Simulation summary

[BEEF-vdW] Cu3CdSn2O6 in P4mm: calculated electronic band gap = 0.00 eV